crystal & symmetry & case & method & remark & result \\
\hline
zinc blende AlN with Zn on 4.17% of the cation sites and Ta on 2.08% of the cation sites & - & stress-free, one quasi-random Al45Zn2TaN48 cell & r²SCAN & not checked against measurements & lattice parameter a 4.390 Å \\
adsorbed SiH2 on the Si-terminated (011) facet of IrSi (axes chosen so that b < a < c) & - & - & rev-vdW-DF2 & some starts fell apart, so it may be short-lived & net atoms-in-molecules (AIM) charge of the adsorbate 0.75 e; Δφ on adsorption at 1.57 nm² per adsorbate -0.06 eV; wavenumber of the stiffest harmonic adsorbate mode 2118 1/cm \\
Sn in place of one Si atom 4.5 Å below the Si-terminated CoSi2(111) surface & - & - & rev-vdW-DF2 & this method missed its lab check on pure metals; the thin clean slab is slightly more stable with its upper planes slid & substitution energy referenced to solid α-Sn and solid Si 1.70 eV; ΔE_seg (this site minus the equivalent site at 6.1 Å depth) 0.00 eV \\
rutile SnO2 & P42/mnm & substitutional carbon impurity at the oxygen site (C_O), charge -1, spin 1/2, about C2v symmetry & DD-PBE0 on HSE06 geometries & - & summed spin population Σρ(C) 0.88 electrons; summed spin population Σρ(O) 0.11 electrons; summed spin population Σρ(Sn) 0.01 electrons \\
amorphous In2O3 & - & O atom (bonded to 3 In; 3.89 Å from the defect) at interstitial H (charge +1; as a hydroxyl; nearest metals In at 2.7 Å, In at 2.7 Å, In at 2.8 Å, In at 3.1 Å and In at 3.3 Å) & r²SCAN & such values missed their lab check; a learned potential made the glass; includes a lasting rearrangement of the glass & ¹⁷O NMR quadrupolar coupling parameter C_Q -5.04 MHz; asymmetry parameter of the nuclear quadrupole interaction 0.73 \\
gas-phase reaction Co2Cl4 → 2 CoCl2 & - & - & r2SCAN+rVV10//PBE0-D3(BJ) & not checked against measurements; a ground state's spin is unsure & ΔH_diss(298 K) 130.1 kJ mol⁻¹ \\
HI adsorbate on a clean RuAl(110) substrate & - & coverage 1.00 per nm², intact & RPBE & at best metastable, as a reacted form is lower in r2SCAN+rVV10 & d_min(I_ads-Ru_surf) 2.80 Å \\
atomic Br adsorbed on Mo/Si-terminated tetragonal MoSi2(110) & - & - & RPBE//rev-vdW-DF2 & the same calculation in rev-vdW-DF2 missed its lab check & adsorbate binding energy (negative = attractive) -2.80 eV; formation energy (reference species: HBr(g), H2(g)) -1.20 eV \\
gaseous TiH3(SH) & - & name: trihydrido(sulfanyl)titanium & ωB97M-V//ωB97X-D3(BJ) & - & energy of the optimised, rearranged cation relative to the vertically ionised molecule -3.08 eV; anion energy change on optimisation from the neutral molecule's geometry -0.40 eV \\
β polymorph of Ga2O3 (C2/m) with 6.3×10²⁰ germanium atoms per cm³ in place of 1.67% of its gallium atoms & - & periodic array of neutral dopants, site beside 4 O, at the undoped r2SCAN lattice, site symmetry m, no spin-orbit coupling & TASK on r2SCAN geometries & not checked against measurements; another form is close in energy, and other methods may prefer it & relative band velocity at E_F (doped/undoped, with the dopant-array band-folding correction) 1; unfolded spectral weight at the Fermi level 96 %; Ge character of the band at the Fermi surface 2.9 %; contribution of the replaced host atom to the band at the Fermi surface before doping 0.9 % \\
low-density amorphous structure of InGaZnO4 at 5.24 grams per cubic centimetre & - & O atom (bonded to 2 In and 2 Zn; 3.18 Å from the defect) at interstitial H (charge +1; as a hydroxyl; nearest metals Ga at 2.3 Å, Zn at 2.6 Å, Zn at 2.8 Å, Ga at 3.3 Å and In at 3.5 Å) & r²SCAN & such values missed their lab check; a learned potential made the glass & ¹⁷O NMR quadrupolar coupling parameter C_Q -1.31 MHz; asymmetry parameter of the nuclear quadrupole interaction 0.65 \\
free pair of neutral argon and lutetium atoms & - & lowest electronic state found, relative to the separate atoms & scalar-relativistic CCSD(T) & not checked against measurements & V(r = 1 Å) 139.1 eV; V(r = 1.1 Å) 93.15 eV; V(r = 1.2 Å) 63.50 eV; V(r = 1.3 Å) 43.89 eV; V(r = 1.4 Å) 30.73 eV; V(r = 1.5 Å) 21.59 eV \\
a-Al2O3 & - & reaction Al-O + NH3 → Al-NH2 + H-O of one molecule with one Al-O bond, at the bond with the lowest transition state found & r2SCAN+rVV10 & barely checked against measurements; a learned potential made the glass; probably about 0.2 eV too low, to judge by coupled cluster on molecules; the search is unsure in glasses with a metal; the molecule may have easier ways to react & activation energy relative to the molecule's lowest-energy state next to the bond 0.80 eV \\
interstitial O in amorphous In-Zn oxide (In:Zn = 1:5) & - & at a site where it rests at charge 0 as a peroxide ion, with O bonded to Zn at 1.99 Å, Zn at 2.01 Å, Zn at 2.30 Å, and O bonded to Zn at 1.96 Å, Zn at 2.05 Å, Fermi level at the conduction band minimum, against ½O2 & HSE06 & a learned potential made the glass; not checked against measurements, and a related check on crystals missed; one site in one model & E^f (q = 0) 0.87 eV; E^f (q = -2) 0.15 eV \\
SrHfO3 in the perovskite structure with 1 Sc and 1 F substituting for Hf and O, respectively, per 8 f.u. & - & lowest arrangement found, stress-free, space group P1 & r2SCAN+rVV10 & not checked against measurements & ECN of Hf 6; greatest distance of any Hf atom from its ideal site 0.12 Å; average Sc–ligand bond length 2.083 Å; shortest bond distance involving scandium 2.021 Å; ECN of Sc 5.9; greatest distance of any Sc atom from its ideal site 0.09 Å \\
amorphous In-Ga-Zn-O (In:Ga:Zn = 1:2:1) & - & O atom (bonded to 1 Ga and 2 Zn; 2.91 Å from the defect) at interstitial H (charge +1; as a hydroxyl; nearest metals Ga at 2.5 Å, Ga at 2.5 Å, In at 2.6 Å, Ga at 2.9 Å and Ga at 3.3 Å) & LAK on r2SCAN geometries & such values missed their lab check; a learned potential made the glass & ¹⁷O NMR quadrupolar coupling parameter C_Q 4.92 MHz \\